- Cd-doped wurtzite ZnO with Cd on 8.33% of cation sites, (0001) film at +2% biaxial strain, one quasi-random Zn44Cd4O48 cell: PBEsol (remark: the same calculation in r2SCAN+rVV10 missed its lab check; the gap is narrow, which makes responses unsure) εxx^∞ (x ⊥ c) 5.70, electronic dielectric constant along [0001] 5.60
- wurtzite GaN with 16.7% Mg and 16.7% Ti on the cation sublattice, (0001) film at +2% biaxial strain, one quasi-random Ga32Mg8Ti8N48 cell: r2SCAN+rVV10 (remark: this method missed its lab check) εxx^∞ (x ⊥ c) 5.90, electronic dielectric constant along [0001] 6.09
- wurtzite GaN with 12.5% Be and 12.5% Ge on the cation sublattice, stress-free, one quasi-random Ga36Be6Ge6N48 cell: r2SCAN+rVV10 (remark: this method missed its lab check) εxx^∞ (x ⊥ c) 5.35, electronic dielectric constant along [0001] 5.55
- Fe-doped wurtzite GaN with Fe on 4.17% of cation sites, stress-free, one quasi-random Ga46Fe2N48 cell: LDA (remark: the same calculation in r2SCAN+rVV10 missed its lab check) εxx^∞ (x ⊥ c) 5.98, electronic dielectric constant along [0001] 6.18